{"compound": "YNbO4", "space_group": "P21", "system": "(100) surface, 15.3 Å film", "method": "DFT-PBEsol", "IP [eV]": 6.83}